Within GGA-PBE, Mg6 S1 Se5 (Cm) is found to have an average nearest-neighbor distance at the 4-coordinate Mg site of 2.573 Å.
Within B3LYP, Ge1 O6 Si2 (C2/c) is found to have a calculated lowest direct bandgap of 6.138 eV.
Sc2YN3 (scandium yttrium nitride) (P-3m1) (under biaxial strain of +1% in the (0001) plane) was studied in GGA-PBE, where its calculated E_gap equals 0.00 eV.
Mo3WSe8 (Pmm2) (-1.5% biaxial strain in the (010) plane) was studied in CHGNet 0.3.0+D3(BJ) (machine-learned potential), where its E_strain equals 6.865 meV per atom and its average in-plane stress (tensile positive) equals -3.579 GPa.
WTiGe2 (tungsten titanium germanide) (Pmm2) (uniaxial strain ∥ [001]: -2.25%) was studied in r2SCAN+rVV10, where its calculated E_gap equals 0.00 eV.
Within AM05, Cl2 Mg4 N1 Sb1 (I-4m2) is found to have a harmonic average of the effective mass of holes over crystal directions of 0.537 m0.
Within B3LYP, KCdSb (potassium cadmium antimonide) (P4/nmm) (ε_biax = -3% in the (001) plane, all other strains zero) is found to have a calculated lowest direct bandgap of 0.842 eV.
InAlO3 (indium aluminum oxide) (P63/mmc) (P = 1.5 GPa) was studied in GGA-PBEsol, where its harmonic average of the effective mass of holes over crystal directions equals 1.447 m0.